DFT results

the NdRe2 (10-11) surface (space group P63/mmc) (terminated by a half-occupied layer of Re, with NdRe beneath) was studied in DFT-r2SCAN, where its surface energy equals 1.92 J/m2.

the K2AuBi (100) surface (space group Cmcm) (K-terminated, with AuBi beneath) was studied in r²SCAN+rVV10, where its surface energy equals 0.28 J/m2.

the Mg2OS (010) surface (space group Pmmn) (Mg2OS-terminated, with Mg2OS beneath) was studied in DFT-r2SCAN, where its surface energy equals 1.05 J/m2.

the NbRh (10-1) surface (space group P2/m) (terminated by a half-occupied layer of Nb, with Rh beneath) was studied in DFT-r2SCAN, where its surface energy equals 2.45 J/m2.

the CaAuIn (100) surface (space group Pnma) (Ca-terminated, with In beneath) was studied in DFT-r2SCAN, where its surface energy equals 0.90 J/m2.

the NaPb2IO6 (100) surface (space group P21/c) (terminated by a half-occupied layer of Na, with O beneath) was studied in DFT-r2SCAN, where its surface energy equals 0.46 J/m2.

the GeV4S8 (110) surface (space group I-4m2) (terminated by 2 S, with 2 S and 2 V beneath) was studied in DFT-r2SCAN, where its surface energy equals 0.39 J/m2.

The (10-1) surface of CaO2 (space group C2/c) (ending in O over Ca) was studied in DFT-r2SCAN, where its surface energy equals 0.55 J/m2.

Within DFT-r2SCAN, the Nb3S4 (11-20) surface (space group P63/m) (terminated by a half-occupied layer of S, with Nb beneath) is found to have a surface energy of 0.92 J/m2.

Within r²SCAN+U, a (010) slab of alpha-VO(TeO3) (O-terminated, with V, Te and O beneath) is found to have a surface energy of 0.78 J/m2.

Within r²SCAN+rVV10, the Ba2ZnBi2 (130) surface (space group Ibam) (Ba-terminated, with Bi and BaBi beneath) is found to have a surface energy of 0.54 J/m2.

Within DFT-r2SCAN, the (111) surface of Co2FeAl (space group Fm-3m) (ending in half a plane of Fe over Co) is found to have a surface energy of 3.08 J/m2.

Within DFT-r2SCAN, the Ba(N3)2 (101) surface (space group P21/m) (terminated by 2 N, with N beneath) is found to have a surface energy of 0.32 J/m2.

Within DFT-r2SCAN, the Ti4P3 (110) surface (space group I-43d) (terminated by a half-occupied layer of Ti, with TiP beneath) is found to have a surface energy of 1.87 J/m2.

Within DFT-r2SCAN, the IrO3 (10-10) surface (space group P6322) (terminated by a half-occupied layer of O, with IrO2 beneath) is found to have a surface energy of 1.11 J/m2.

Within DFT-r2SCAN, the Y3CuSiS7 (11-20) surface (space group P63) (terminated by Y (out of YS), with Y, S (out of YS) and S beneath) is found to have a surface energy of 0.97 J/m2.